Calculated properties

HSE06-D3//r2SCAN+rVV10 run on W(CO)6 adsorbed on amorphous Al2O3 with 7.2 F per nm², coverage 0.90 per nm², intact (remark: not checked against measurements; one small patch, and a learned potential made the glass; the surface is metastable, as it has a lower form) finished: energy of adsorption, negative when adsorption is favorable = -1.00 eV
rev-vdW-DF2 run on CH3CH2I on Cp-precovered Rh(111) (1.9 Cp/nm²), periodic surface cell of 1.57 square nanometres (remark: this method missed its lab check on clean surfaces) finished: E_ad (negative = bound) = -1.13 eV
ωB97M-V//r2SCAN+rVV10 run on O3 adsorbed on bare GaSb(110), coverage 0.63 per nm², intact (remark: the same calculation in r2SCAN+rVV10 missed its lab check; at best metastable, as a reacted form is lower in r2SCAN+rVV10; a bond of the surface opens) finished: energy of adsorption, negative when adsorption is favorable = -2.54 eV
r2SCAN+rVV10//rev-vdW-DF2 run on CH3NCH2 adsorbed on Al-terminated Al3Ti(110) precovered with 8.6 C per nm², 1.4 nm² cell (remark: the same calculation in rev-vdW-DF2 missed its lab check on clean surfaces; the surface itself rearranges; the layer rearranges into a lower form than its reference; the layer has a lower arrangement that the search missed; may include a further rebuilding of the surface) finished: E_ad (negative = bound) = -3.05 eV
r2SCAN+rVV10//rev-vdW-DF2 run on SiHCl3 on Si-terminated CoSi2(111) with a preadsorbed CO density of 3.6 × 10¹⁴ cm⁻², periodic surface cell of 1.12 square nanometres (remark: the same calculation in rev-vdW-DF2 missed its lab check on clean surfaces) finished: E_ad (negative = bound) = -0.49 eV, adsorption energy penalty vs. the clean surface (positive = weaker binding) = -0.09 eV
ωB97M-V//r2SCAN+rVV10 run on Sn(NMe2)4 adsorbed on Si(111), with one Cl on each top Si atom, molecular adsorption, coverage 0.87 nm⁻² (remark: not checked against measurements) finished: energy of adsorption, negative when adsorption is favorable = -0.67 eV
RPBE-D3//r2SCAN+rVV10 run on Sc(MeCp)3 adsorbed on α-cristobalite SiO2(101) with 4.9 single silanols per nm², coverage 0.61 per nm², intact (remark: the same calculation in r2SCAN+rVV10 missed its lab check; partly dissociated, with a bond stretched by over 18%) finished: energy of adsorption, negative when adsorption is favorable = -1.11 eV
optB88-vdW//rev-vdW-DF2 run on CH3NC(CH3)NCH2 adspecies on the Al termination of NiAl(100) (remark: the same calculation in rev-vdW-DF2 missed its lab check) finished: E_ad (negative = bound) = -4.35 eV, reaction energy to form it from the gases CH4, NH3 and H2 = 1.68 eV
ωB97M-V//r2SCAN+rVV10 run on pyridine adsorbed on GaN(10-10), with one OH on each top Ga and one H on each top N, molecular adsorption, coverage 1.01 nm⁻² (remark: not checked against measurements) finished: energy of adsorption, negative when adsorption is favorable = -0.64 eV
HSE06-D3//r2SCAN+rVV10 run on SiMe3(NMe2) adsorbed on Ge(111), with one Cl on each top Ge atom, molecular adsorption, coverage 0.80 nm⁻² (remark: not checked against measurements) finished: energy of adsorption, negative when adsorption is favorable = -0.50 eV
HSE06-D3//r2SCAN+rVV10 run on PH3 adsorbed on bare InAs(110), coverage 0.64 per nm², intact (remark: the same calculation in r2SCAN+rVV10 missed its lab check) finished: energy of adsorption, negative when adsorption is favorable = -0.83 eV
rev-vdW-DF2 run on RhF6 adsorbate on RhSi(011) in the MnP structure type (axis setting b < a < c), Si-terminated and precovered with 7.6 I atoms per nm², periodic surface cell of 1.58 square nanometres (remark: this method missed its lab check on clean surfaces; the layer rearranges into a higher form than its reference, and a lower one may exist) finished: E_ad (negative = bound) = -4.46 eV
rev-vdW-DF2 run on atomic Cl adsorbed on Ru(0001) precovered with 9.8 O per nm², 1.02 nm² cell (remark: this method missed its lab check on clean surfaces) finished: E_ad (negative = bound) = -3.22 eV, adsorption energy penalty vs. the clean surface (positive = weaker binding) = 0.81 eV
r2SCAN+rVV10//rev-vdW-DF2 run on MeCpH adsorbed on Si-terminated ZrSi2(021) (axes c < a < b), MeCpH: 1-methylcyclopentadiene (remark: the same calculation in rev-vdW-DF2 missed its lab check) finished: E_ad (negative = bound) = -1.71 eV, formation energy relative to CH4(g) and H2(g) = 5.60 eV
optB88-vdW//rev-vdW-DF2 run on AlH(CH3)2* on Al/Sc-terminated Al3Sc(111) precovered with 8.6 Br*/nm², periodic surface cell of 1.16 square nanometres (remark: the same calculation in rev-vdW-DF2 missed its lab check on clean surfaces) finished: E_ad (negative = bound) = -0.88 eV
optB88-vdW//rev-vdW-DF2 run on Al(EtCp)I2 adsorbed on Al-terminated Ni2Al3(10-11) (remark: the same calculation in rev-vdW-DF2 missed its lab check; an adsorbate's ring lies on the surface, and has nearly left its metal; some starts fell apart, so it may be short-lived) finished: E_ad (negative = bound) = -3.03 eV, E_form using solid Al and CH4, HI and H2 gases as references = 1.70 eV
rev-vdW-DF2 run on Si2H6 adsorbed on the bare (100) facet of Cu, molecular adsorption, coverage 0.99 nm⁻² (remark: the same calculation in r2SCAN+rVV10 missed its lab check; at best metastable, as a reacted form is lower in r2SCAN+rVV10) finished: energy of adsorption, negative when adsorption is favorable = -0.73 eV
rev-vdW-DF2//r2SCAN+rVV10 run on Sn(NMe2)4 adsorbed on hydroxylated β-Ga2O3(010), with 5.8 terminal OH and 5.8 bridging OH per nm², molecular adsorption, coverage 0.73 nm⁻² (remark: not checked against measurements) finished: energy of adsorption, negative when adsorption is favorable = -1.24 eV
HSE06-D3//r2SCAN+rVV10 run on MeNH2 adsorbed on bare monoclinic HfO2(-111), coverage 0.76 per nm², intact finished: energy of adsorption, negative when adsorption is favorable = -1.59 eV
r2SCAN+rVV10 run on aniline adsorbed on bare tetragonal SrTiO3(001), SrO-ended, molecular adsorption, coverage 0.83 nm⁻² (remark: the real surface's reconstruction is left out) finished: energy of adsorption, negative when adsorption is favorable = -1.01 eV
optB88-vdW//rev-vdW-DF2 run on NH3 adsorbed on Mo(110) precovered with 6.2 I per nm², 1.12 nm² cell (remark: the same calculation in rev-vdW-DF2 missed its lab check on clean surfaces) finished: E_ad (negative = bound) = -0.91 eV, adsorption energy penalty vs. the clean surface (positive = weaker binding) = 0.21 eV
rev-vdW-DF2 run on SiCl3CH2CHCH2 adsorbed on Ni/Si-terminated NiSi(010) (axes b < a < c) (remark: this method missed its lab check) finished: E_ad (negative = bound) = -2.09 eV, E_form using CH4, SiH4, HCl and H2 gases as references = -1.66 eV
optB88-vdW//rev-vdW-DF2 run on CoH(PF3)4_ad on the CoSi(100) facet terminated by both Co and Si and already bearing CH3 at a surface density of 5.1 nm⁻², periodic surface cell of 1.56 square nanometres (remark: the same calculation in rev-vdW-DF2 missed its lab check on clean surfaces; it may split as it lands) finished: E_ad (negative = bound) = -0.64 eV, adsorption energy penalty vs. the clean surface (positive = weaker binding) = 0.31 eV
HSE06-D3//r2SCAN+rVV10 run on W(CO)6 adsorbed on a free monolayer of WSe2, coverage 0.66 per nm², intact (remark: not checked against measurements) finished: energy of adsorption, negative when adsorption is favorable = -0.65 eV